Q: What does PBEsol give for Ti$_{6}$CrMn$_{5}$ (space group Cmmm)?
A: The lowest q = 0 optical phonon frequency ν$_{opt}$ (minus sign if imaginary) is 150.0 cm⁻¹.

Task: estimate the SevenNet-0 (machine-learned potential) result for Al$_{5}$As$_{3}$Se$_{3}$ (space group Pmm2).
Answer: lowest q = 0 optical phonon frequency ν$_{opt}$ (minus sign if imaginary) 41.24 cm⁻¹

Q: What does MACE-MPA-0 (machine-learned potential) give for CuAlTe2 (space group R3m)?
A: The lowest q = 0 optical phonon frequency ν$_{opt}$ (minus sign if imaginary) is 40.33 cm⁻¹.

Q: What does PET-OMat-S (machine-learned potential) give for Mo$_{3}$AlC$_{2}$ MAX phase?
A: The lowest q = 0 optical phonon frequency ν$_{opt}$ (minus sign if imaginary) is 54.73 cm⁻¹.

Task: estimate the MACE-MPA-0 (machine-learned potential) result for La$_{4}$InGaN$_{2}$ (space group P$\bar{6}$m2).
Answer: lowest q = 0 optical phonon frequency ν$_{opt}$ (minus sign if imaginary) 29.98 cm⁻¹

Q: What does MACE-MPA-0 (machine-learned potential) give for CsK2Ag3C6 (space group C2/m)?
A: The lowest q = 0 optical phonon frequency ν$_{opt}$ (minus sign if imaginary) is 14.64 cm⁻¹.

Q: What does MACE-MPA-0 (machine-learned potential) give for SrMnZnSb (space group P4/nmm) (remark: not the ground state; doubtful: it relaxed to a cell whose proportions differ from the given one's by over 8%)?
A: The lowest q = 0 optical phonon frequency ν$_{opt}$ (minus sign if imaginary) is 35.49 cm⁻¹.

Q: What does PET-MAD-S 1.6 (machine-learned potential) give for CsHgAlP$_{2}$ (space group C2/m)?
A: The lowest q = 0 optical phonon frequency ν$_{opt}$ (minus sign if imaginary) is 30.31 cm⁻¹.

Task: estimate the PET-MAD-S 1.6 (machine-learned potential) result for SrHgF$_{4}$ (space group Cmcm).
Answer: lowest q = 0 optical phonon frequency ν$_{opt}$ (minus sign if imaginary) -94.31 cm⁻¹

Q: What does MACE-MPA-0 (machine-learned potential) give for Al$_{8}$As$_{7}$Sb (space group I$\bar{4}$2m)?
A: The lowest q = 0 optical phonon frequency ν$_{opt}$ (minus sign if imaginary) is 77.42 cm⁻¹.

Task: estimate the EAM (force field) result for Ni$_{2}$AuAl$_{5}$ (space group P2).
Answer: lowest q = 0 optical phonon frequency ν$_{opt}$ (minus sign if imaginary) 81.17 cm⁻¹

Task: estimate the Stillinger-Weber (force field) result for CdZnSe$_{2}$ (space group P3m1) (under biaxial strain of -3.6% in the (0001) plane).
Answer: lowest q = 0 optical phonon frequency ν$_{opt}$ (minus sign if imaginary) 76.32 cm⁻¹

Task: estimate the r2SCAN result for Pd2CuSn (space group P4/mmm) (on the lattice of Pd2AgSn).
Answer: lowest q = 0 optical phonon frequency ν$_{opt}$ (minus sign if imaginary) 48.97 cm⁻¹

Q: What does PET-MAD-S 1.6 (machine-learned potential) give for NbTa$_{3}$C$_{2}$ (space group C2/m)?
A: The lowest q = 0 optical phonon frequency ν$_{opt}$ (minus sign if imaginary) is 109.1 cm⁻¹.

Task: estimate the PET-OMAD-S (machine-learned potential) result for GaAl4N2P3 (space group I-4m2).
Answer: lowest q = 0 optical phonon frequency ν$_{opt}$ (minus sign if imaginary) 86.06 cm⁻¹

Q: What does PET-MAD-S 1.6 (machine-learned potential) give for C15 ScNi$_{2}$ (at p = 2.5 GPa)?
A: The lowest q = 0 optical phonon frequency ν$_{opt}$ (minus sign if imaginary) is 124.7 cm⁻¹.

Q: What does PET-OMat-S (machine-learned potential) give for Fe7Sn (space group I4/mmm)?
A: The lowest q = 0 optical phonon frequency ν$_{opt}$ (minus sign if imaginary) is 128.8 cm⁻¹.

Q: What does SevenNet-0 (machine-learned potential) give for Sr3Zn2Sn2 (space group Immm)?
A: The lowest q = 0 optical phonon frequency ν$_{opt}$ (minus sign if imaginary) is 34.19 cm⁻¹.

Q: What does MEAM (force field) give for Co$_{13}$Fe$_{3}$ (space group Amm2)?
A: The lowest q = 0 optical phonon frequency ν$_{opt}$ (minus sign if imaginary) is 107.3 cm⁻¹.

Q: What does PBEsol give for RbNaPo (space group P4/nmm)?
A: The lowest q = 0 optical phonon frequency ν$_{opt}$ (minus sign if imaginary) is 40.01 cm⁻¹, the strong optical absorption onset E$_{onset}$ at 10 μm⁻¹ is 2.532 eV, the reflectance (589 nm) is 21.26 %, the refractive index at 589 nm is 2.670, the optical constant k at λ = 589 nm is 0.306 and the refractive index at 193 nm is 0.882.

Task: estimate the PET-OMat-S (machine-learned potential) result for NiFeCo$_{6}$ (space group Cmmm).
Answer: lowest q = 0 optical phonon frequency ν$_{opt}$ (minus sign if imaginary) 123.2 cm⁻¹

Q: What does r2SCAN give for HfSiO$_{4}$ (space group F$\bar{4}$3m) (-2.4% [110] uniaxial strain)?
A: The lowest q = 0 optical phonon frequency ν$_{opt}$ (minus sign if imaginary) is -34.42 cm⁻¹, the average ε$_{∞}$ is 2.157 and the directionally averaged long-wavelength refractive index is 1.469.
In the lab, unstrained HfSiO4 (phase not stated) shows an electronic permittivity of 3.8.

Q: What does PET-OMat-S (machine-learned potential) give for TiZrNbN$_{2}$ (space group R3m)?
A: The lowest q = 0 optical phonon frequency ν$_{opt}$ (minus sign if imaginary) is 113.7 cm⁻¹.

Task: estimate the PBEsol result for Pt$_{4}$Zn$_{3}$Al (space group I4/mmm).
Answer: lowest q = 0 optical phonon frequency ν$_{opt}$ (minus sign if imaginary) 71.02 cm⁻¹

Q: What does rVV10 give for C6H2B2Cl2O4 (space group P-1) (at 6 GPa)?
A: The lowest q = 0 optical phonon frequency ν$_{opt}$ (minus sign if imaginary) is 111.1 cm⁻¹.

Q: What does MACE-MPA-0 (machine-learned potential) give for Ni$_{7}$Ge (space group Pmm2)?
A: The lowest q = 0 optical phonon frequency ν$_{opt}$ (minus sign if imaginary) is 112.7 cm⁻¹.

Task: estimate the PET-OMat-S (machine-learned potential) result for CoAl$_{5}$ (space group P$\bar{3}$m1).
Answer: lowest q = 0 optical phonon frequency ν$_{opt}$ (minus sign if imaginary) 62.99 cm⁻¹

Q: What does rev-vdW-DF2 give for Mn$_{2}$GeI$_{6}$ (space group P$\bar{3}$1m)?
A: The lowest q = 0 optical phonon frequency ν$_{opt}$ (minus sign if imaginary) is 47.69 cm⁻¹.

Q: What does SevenNet-l3i5 (machine-learned potential) give for V$_{2}$C (space group P$\bar{3}$m1) (keeping the Ta$_{2}$C lattice)?
A: The lowest q = 0 optical phonon frequency ν$_{opt}$ (minus sign if imaginary) is 185.1 cm⁻¹.

Q: What does rVV10 give for C$_{30}$H$_{36}$Br$_{2}$N$_{2}$O$_{4}$ (space group P$\bar{1}$) (at p = 1 GPa) (remark: doubtful: the cell isn't fully relaxed)?
A: The lowest q = 0 optical phonon frequency ν$_{opt}$ (minus sign if imaginary) is 33.00 cm⁻¹.

Q: What does SevenNet-0 (machine-learned potential) give for Ru$_{2}$Co$_{5}$ (space group R$\bar{3}$m)?
A: The lowest q = 0 optical phonon frequency ν$_{opt}$ (minus sign if imaginary) is 42.52 cm⁻¹.

Task: estimate the PBEsol result for ZrTaTi6 (space group Amm2).
Answer: lowest q = 0 optical phonon frequency ν$_{opt}$ (minus sign if imaginary) 65.45 cm⁻¹